Ca2NiIrO6 (P2_1/c, monoclinic), neutral missing O atom
functional: r2SCAN+U
change in net spin moment caused by a single vacancy: 1.09 Bohr magnetons

KBiO2 (C2/c, monoclinic), (010) facet, against: water
functional: r2SCAN
ionisation energy I at the semilocal level: 3.94 eV
electron affinity at the semilocal level: 1.79 eV

Ba5Co5O13F (Cc, monoclinic)
functional: r2SCAN+U
calculated E_gap: 0.92 eV

Pb2CdS3 (P-3m1, trigonal)
functional: r2SCAN+rVV10
calculated E_gap: 0.97 eV

Bi3Cu(PO4)3Cl (P2_1/m, monoclinic)
functional: HSE06
formation energy from the elements: -1.81 eV per atom

BaFe2Al9 (P6/mmm)
functional: r2SCAN
highest magnetic moment on any atom: 1.19 Bohr magnetons
spontaneous magnetization: 0.00 T
absolute DOS spin polarization at E_F: 0.00 %
E(lowest non-FM order) − E(FM): -29 meV per magnetic atom

RbSrCl3 (Pnma, orthorhombic), (010) facet
functional: r2SCAN
surface energy γ: 0.24 J/m^2

Li2Mg3ZrO6 (Fddd)
functional: HSE06
calculated E_gap: 6.39 eV

chalcopyrite BeSiAs2 (I-42d, tetragonal)
functional: r2SCAN+rVV10
K_0: 86 GPa

LiTlIn2Se4 (R-3m, rhombohedral)
functional: r2SCAN+rVV10
V/N: 23.9 A^3/atom

TlCuZn10S12 (P3, trigonal)
functional: r2SCANh
density ρ: 4.52 g/cc

In2SeS2 (R-3m, rhombohedral)
functional: r2SCAN
density ρ: 5.08 g/cc
decomposition energy ΔE_d (compound minus competing phases): 45 meV per atom
atomisation energy per atom: 3.34 eV per atom

BiNiPd2Te3 (P3m1, trigonal), (0001) facet, NM calculation
functional: PBEsol
surface energy γ: 0.23 J/m^2

scandium tantalate (ScTaO4) (I4_1md, tetragonal)
functional: r2SCAN
V/N: 11.9 A^3/atom

Mo3O8(NO3)2 (Imm2, orthorhombic)
functional: rev-vdW-DF2
magnetic moment: 0.00 Bohr magnetons per atom

Ag6Mg3P4S16 (Pc)
functional: r2SCAN+rVV10
V/N: 21.2 A^3/atom

europium(II) metaborate (EuB2O4) (Pccn, orthorhombic), neutral missing B atom, B-rich
functional: r2SCAN
E_form: 0.75 eV

CsW3S7 (C2, monoclinic), neutral missing W atom, W-rich
functional: r2SCAN+rVV10
E_form: 3.44 eV

MAB phase manganese aluminum boride
functional: r2SCAN
K_0: 138 GPa

SnSiO4 (I4_1/amd, tetragonal)
functional: HSE06
V/N: 10.5 A^3/atom

Sr2ThSi4O12 (P4/nbm)
functional: PBEsol
magnetic moment: 0.00 Bohr magnetons per atom

V5B2HS (I4/mcm, tetragonal)
functional: r2SCAN
formation energy from the elements: -0.77 eV per atom

CeTh7O16 (Fm-3m, cubic), (111) facet
functional: r2SCAN
remark: on the first side of (111), O next to Th, H to O
energy of side-by-side H2O dissociation products with the DFT functional chosen for the trial: -0.79 eV

BaCaO2 (R-3m)
functional: r2SCAN
formation energy from the elements: -2.89 eV per atom